Computed values

- CdZn4Se4Te (11-20) (R3m), 8.2 Å film: Stillinger-Weber (force field) surface energy σ 0.8 J/m²
- ScPdAuAg (100) (I-4m2), 8.0 Å film: DFT (LDA) (remark: doubtful: it includes the strain energy of another functional's geometry) surface energy σ 1.9 J/m²
- Rb2CrCl4 (100) (I4/mmm), 7.4 Å film: r²SCAN+rVV10 (remark: doubtful: it includes the strain energy of another functional's geometry) surface energy σ 0.3 J/m²
- Cs2RhF4Cl2 (100) (I4/mmm), 10.4 Å film: DFT-PBEsol surface energy σ 0.1 J/m²
- InAl3As3Sb (11-20) (P3m1), 4.2 Å film: r²SCAN+rVV10+SOC (remark: doubtful: it includes the strain energy of another functional's geometry) surface energy σ 0.6 J/m²
- AuBiAs (001) (P213), 9.8 Å film: PET-MAD-S 1.6 (machine-learned potential) surface energy σ 0.4 J/m²
- Ag2SnSTe2 (100) (Cmc21), 13.2 Å film: DFT-HSE06 surface energy σ 0.1 J/m²
- Mg4MnPd5 (110) (P4/mmm), 8.5 Å film: DFT-r2SCAN (remark: not the ground state) surface energy σ 1.3 J/m²
- LaPdCuSn2 (010) (P21/m), 6.7 Å film: DFT-r2SCAN surface energy σ 1.1 J/m²
- HfTi2Al4 (101) (I4/mmm), 4.1 Å film: DFT-PBEsol surface energy σ 1.9 J/m²
- ordered Ta0.5Nb0.5C (001) (I41/amd), 8.9 Å film: DFT-HSE06 (remark: doubtful: it includes the strain energy of another functional's geometry) surface energy σ 1.7 J/m²
- BaMgF4 (Cmcm), (010) surface, 7.2 Å film: DFT-HSE06 surface energy σ 0.3 J/m²
- In3Al2As4Sb (010) (Imm2), 8.5 Å film: PET-OMAD-S (machine-learned potential) surface energy σ 0.6 J/m²
- LiPdH (110) (P4/mmm), 15.6 Å film: r²SCAN+SOC (remark: doubtful: it includes the strain energy of another functional's geometry) surface energy σ 1.0 J/m²
- Ir3Zn (11-20) (P-6m2), 8.2 Å film: DFT-PBEsol surface energy σ 2.8 J/m²
- Al5Se8 (001) (F-43m), 10.4 Å film: PBEsol+D3 (remark: doubtful: it includes the strain energy of another functional's geometry) surface energy σ 0.3 J/m²
- TiCrAlC (11-20) (P-6m2), 4.4 Å film: DFT (LDA) (remark: doubtful: it includes the strain energy of another functional's geometry) surface energy σ 2.7 J/m²
- CoPt3Ni2 (100) (C2/m), 12.9 Å film: SevenNet-l3i5 (machine-learned potential) surface energy σ 1.5 J/m²
- NiAl5 (110) (P4/mmm), 9.9 Å film: r²SCAN+rVV10 surface energy σ 1.4 J/m²
- In4PAs2Sb (100) (I-42m), 12.3 Å film: r²SCAN+D3(BJ) surface energy σ 1.1 J/m²
- Sc6Se5 (010) (C2/m), 11.3 Å film: DFT-PBEsol surface energy σ 1.0 J/m²
- V2S3 (11-20) (R-3c), 5.6 Å film: DFT-HSE06 (remark: doubtful: it includes the strain energy of another functional's geometry) surface energy σ 0.7 J/m²
- U4ReOsAl6 (10-10) (P-3m1), 13.6 Å film: DFT-r2SCAN (remark: doubtful: it includes the strain energy of another functional's geometry) surface energy σ 1.9 J/m²
- Ba2LaO3 (Immm), (010) surface, 10.6 Å film: DFT-r2SCAN surface energy σ 0.4 J/m²
- ThIrBi (110) (F-43m), 9.6 Å film: DFT-PBEsol surface energy σ 1.1 J/m²
- L21 NbNi2Ga (110), 6.3 Å film: DFT-r2SCAN surface energy σ 2.0 J/m²
- ScPo (11-20) (P63/mmc), 8.0 Å film: DFT-PBEsol surface energy σ 0.5 J/m²
- Ir5Co (10-10) (P-62m), 4.0 Å film: MACE-MPA-0 (machine-learned potential) (remark: not the ground state) surface energy σ 2.7 J/m²
- Zr3Au (110) (P4/mmm), 9.0 Å film: DFT-HSE06 (remark: doubtful: it includes the strain energy of another functional's geometry) surface energy σ 1.7 J/m²
- Ru3RhAl4 (100) (I4/mmm), 4.2 Å film: HISS (remark: doubtful: it includes the strain energy of another functional's geometry) surface energy σ 2.7 J/m²
- Ti2Mo3 (11-20) (R-3m), 8.8 Å film: DFT-HSE06 (remark: doubtful: it includes the strain energy of another functional's geometry) surface energy σ 2.5 J/m²
- TaWMo2 (Imm2), (010) surface, 9.0 Å film: LDA (VWN) (remark: doubtful: it includes the strain energy of another functional's geometry) surface energy σ 3.3 J/m²